Calculated properties

At the DFT-HSE06 level, Nb4AuGaC2 (P-6m2) shows a DOS within ~0.2 eV of E_F of 0.317 states/eV per atom.
According to DFT (LDA), Ru3ZnSi2 (P4/mmm) has a DOS within ~0.2 eV of E_F of 0.633 states/eV per atom.
At the DFT-PBEsol level, CsWBr6 (cesium hexabromotungstate(V)) (R-3m) (under biaxial strain of +4.5% in the (0001) plane, other dimensions fixed) shows a DOS within ~0.2 eV of E_F of 1.355 states/eV per atom, a strain energy of 7.509 meV atom⁻¹ and a mean in-plane stress σ_∥ (positive = tensile) of 0.584 GPa.
According to mBEEF, W2Ru3Al (P4/mmm) has a DOS within ~0.2 eV of E_F of 0.761 states/eV per atom.
At the DFT-PBEsol level, MoTaV2Ge2 (P4mm) shows a DOS within ~0.2 eV of E_F of 0.751 states/eV per atom, a ħω_p (directional average) of 3.795 eV, a ħω_p,ab of 4.067 eV, an unscreened plasma frequency along c of 3.182 eV, a direction-averaged resistivity scaling figure of merit (ρ_0λ) of 10.58 10⁻¹⁶ Ω m² and an in-plane ρ_0 × λ (⊥ c) of 9.534 10⁻¹⁶ Ω m².
At the WC level, IrPt2 (P-3m1) shows a DOS within ~0.2 eV of E_F of 1.528 states/eV per atom and a mean Fermi velocity ⟨v_F⟩ of 3.914 10⁵ m/s.
At the HISS level, SiP (silicon phosphide) (I4mm) shows a DOS within ~0.2 eV of E_F of 0.155 states/eV per atom and a mean Fermi velocity ⟨v_F⟩ of 17.77 10⁵ m/s.
At the r2SCAN+SOC level, Zr2MoSe3Te3 (P3m1) shows a DOS within ~0.2 eV of E_F of 0.325 states/eV per atom.
According to DFT-HSE06, Rh2PdSb (I4/mmm) has a DOS within ~0.2 eV of E_F of 0.627 states/eV per atom and a mean Fermi velocity ⟨v_F⟩ of 5.077 10⁵ m/s.
At the HSE12s+SOC level, CaZnPtGe2 (I-4m2) shows a DOS within ~0.2 eV of E_F of 0.291 states/eV per atom.
At the DFT-r2SCAN level, HfNiCuIn (F-43m) shows a DOS within ~0.2 eV of E_F of 0.391 states/eV per atom, a mean Fermi velocity ⟨v_F⟩ of 4.619 10⁵ m/s, a G_VRH of 60.84 GPa, a Hill Young's modulus E_H of 160.9 GPa, an elastic stiffness constant C11 of 198.0 GPa and an elastic stiffness constant C12 of 127.0 GPa.
According to DFT-r2SCAN, B2 VRu (Pm-3m) (-3% biaxial strain in the (111) plane, other dimensions held) has a DOS within ~0.2 eV of E_F of 1.382 states/eV per atom, a mean Fermi velocity ⟨v_F⟩ of 3.469 10⁵ m/s, a strain energy of 49.40 meV atom⁻¹ and a mean in-plane stress σ_∥ (positive = tensile) of -21.55 GPa.